Simulation summary

When BiCrS₂ in R3̄m is calculated with r2SCAN, the wavelength (dip in reflectance) is 720 nm and the reflectance (dip in reflectance) is 35 %.